Calculated properties

Task: estimate the detailed balance with unit sticking on RPBE//rev-vdW-DF2 result for AlF adsorbed on Al-terminated NiAl(100) (remark: the same calculation in rev-vdW-DF2 missed its lab check on binding energies).
Answer: log₁₀ of the desorption rate coefficient in s⁻¹ at 200 °C -8.3, log₁₀ of the desorption rate coefficient in s⁻¹ at 300 °C -4.1 and log₁₀ of the desorption rate coefficient in s⁻¹ at 400 °C -1.2

Q: What does detailed balance with unit sticking on r2SCAN+rVV10//rev-vdW-DF2 give for CH4 adsorbed on Al/Cu-terminated θ-CuAl2(101) (remark: the same calculation in rev-vdW-DF2 missed its lab check on binding energies)?
A: The log₁₀ of the desorption rate coefficient in s⁻¹ at 200 °C is 11.3, the log₁₀ of the desorption rate coefficient in s⁻¹ at 300 °C is 11.3 and the log₁₀ of the desorption rate coefficient in s⁻¹ at 400 °C is 11.3.

Q: What does detailed balance with unit sticking on optB88-vdW//rev-vdW-DF2 give for cod adsorbed on Ir(100) (cod: 1,5-cyclooctadiene) (remark: the same calculation in rev-vdW-DF2 missed its lab check on binding energies)?
A: The log₁₀ of the desorption rate coefficient in s⁻¹ at 200 °C is -10.1, the log₁₀ of the desorption rate coefficient in s⁻¹ at 300 °C is -5.0 and the log₁₀ of the desorption rate coefficient in s⁻¹ at 400 °C is -1.5.

Q: What does detailed balance with unit sticking on optB88-vdW//rev-vdW-DF2 give for the HCOOH/Rh(100) adsorption system (remark: the same calculation in rev-vdW-DF2 missed its lab check on binding energies)?
A: The log₁₀ of the desorption rate coefficient in s⁻¹ at 200 °C is 7.8, the log₁₀ of the desorption rate coefficient in s⁻¹ at 300 °C is 9.2 and the log₁₀ of the desorption rate coefficient in s⁻¹ at 400 °C is 10.1.